Calculated properties

| Crystal | Space group | Method | Remark | Formation enthalpy [eV/atom] |
|---|---|---|---|---|
| Ag3AuSr4 | Pmm2, #25 | DFT-PBEsol | doubtful: it relaxed to a cell whose proportions differ from the given one's by over 8% | -0.39 |
| Al3Cu2CoTiScLi | Pm, #6 | DFT-HSE06 | - | -0.27 |
| Ga2Pt4ScMg | Amm2, #38 | optPBE-vdW | doubtful: it includes the strain energy of another functional's geometry | -0.85 |
| K2TeBr4I2 | C2/m, #12 | revTPSS | doubtful: it includes the strain energy of another functional's geometry | -1.05 |
| NiFeTaTi | F-43m, #216 | r2SCAN+rVV10 | doubtful | -0.16 |
| Sn5GeSe6 | C2/m, #12 | DFT-r2SCAN | - | -0.36 |
| AuRhFe | P4/nmm, #129 | DFT-PBEsol | - | 0.06 |
| CuAgAl2Te4 | Ama2 | MS2 | doubtful: it includes the strain energy of another functional's geometry | -0.29 |
| Sn3HfSe8 | P-3m1, #164 | DFT (LDA) | doubtful: it includes the strain energy of another functional's geometry | -0.52 |
| AlZnTi | P6_3/mmc, #194 | DFT (LDA) | - | -0.35 |
| Ti3SbTe6 | R-3 | DFT-r2SCAN | - | -0.60 |
| ScLaY2S6 | C2/m, #12 | SevenNet-0 (machine-learned potential) | - | -2.03 |
| ordered Ga0.625Al0.375Bi | Amm2, #38 | optPBE-vdW | doubtful: it includes the strain energy of another functional's geometry | 0.02 |
| HfRuSi | P-62m | SCAN | doubtful: it includes the strain energy of another functional's geometry | -1.00 |
| SnPt2Mn | Fm-3m, #225 | DFT (LDA) | - | -0.19 |
| GaNa4Cl5 | C2/m, #12 | PET-OMat-S (machine-learned potential) | - | -1.72 |
| InSrBaSbO6 | F-43m, #216 | DFT (LDA) | doubtful: it includes the strain energy of another functional's geometry | -2.54 |
| ordered CoSi1.5Ge0.5 | Pn-3m, #224 | MS-PBEl | doubtful: it includes the strain energy of another functional's geometry | -0.31 |
| Ni2ZrP2 | I4/mmm, #139 | DFT-r2SCAN | - | -0.92 |
| Mg4CdSnS6 | P2/m | optB86b-vdW | doubtful: it includes the strain energy of another functional's geometry | -1.26 |
| CoPt3Ni2Ti3 | Imm2 | DFT-PBEsol | - | -0.14 |
| lithium gallium selenide (LiGaSe2) | P-4m2, #115 | DFT-PBEsol | - | -0.86 |
| Sc3Rh2Pt | P4/mmm | DFT-PBEsol | - | -1.07 |
| Al3Cu5Ag4 | P3m1, #156 | r2SCAN+rVV10 | doubtful: it includes the strain energy of another functional's geometry | -0.02 |